Computed values

Task: estimate the BEEF-vdW result for Sc$_{Sr}$ in infinite-layer CuSrO$_2$ (P4/mmm, tetragonal) (1 out of 8) (remark: doubtful: it includes the strain energy of another functional's geometry).
Answer: substitutional energy -1.38 eV

Q: What does LDA+U give for Mg$_{Si}$ in orthorhombic CuSiO$_3$ (Pmma, orthorhombic) (25% Mg-doped) (remark: not the ground state)?
A: The total magnetization of the cell is 2.038 μB and the maximum site-projected spin moment is 0.469 μB.

Q: What does GGA-PBEsol give for tetragonal NiPdPtCo (I$\bar{4}$m2, tetragonal) (remark: without LO-TO splitting)?
A: The ω$_{max}$(Γ) is 244 cm-1.

Task: estimate the r²SCAN result for B2 AlDy.
Answer: net spin moment 2.42 μ_B/atom

Task: estimate the r²SCAN result for Mg2RhSn (P63/mmc) (remark: doubtful).
Answer: electronic DOS in a window of about ±0.4 eV centered on the Fermi energy 0.353 states/eV per atom

Q: What does HSE give for neutral Co$_{Zr}$ in monoclinic CoZrScSi$_2$ (C2/m, monoclinic) (30 atoms per supercell)?
A: The electronic DOS in a window of about ±0.4 eV centered on the Fermi energy is 0.352 states/eV per atom, the spin polarization near E$_F$ is 8.83 %, the total magnetization of the cell is 6.68 μB and the maximum site-projected spin moment is 2.071 μB.

Task: estimate the HISS result for Co$_{Ga}$ in D019 GaFe$_3$ (P6$_3$/mmc, hexagonal) (1 out of 6).
Answer: electronic DOS in a window of about ±0.4 eV centered on the Fermi energy 0.286 states/eV per atom, spin polarization near E$_F$ -20.24 %, total magnetization of the cell 55.19 μB and maximum site-projected spin moment 3.263 μB

Task: estimate the AM05 result for the (10$\bar{1}$0) surface of hexagonal Ag$_5$Se (P$\bar{6}$2m, hexagonal) (film 17.5 angstroms in thickness).
Answer: electronic DOS in a window of about ±0.2 eV centered on the Fermi energy 0.265 states/eV per atom